First-principles data

compound & symmetry & case & method & theoretical bandgap [eV] \\
\hline
Sc3GeN & Pm-3m & - & WC & 0.00 \\
orthorhombic Cr5Ge & Cmmm & - & HSE06 & 0.00 \\
tetragonal Al4Ba & I4/mmm & -1.5% biaxial strain in the (001) plane & PBEsol & 0.00 \\
orthorhombic MoTaCr2C4 & Pmm2 & -0.75% uniaxial strain along [010] & MS2 & 0.00 \\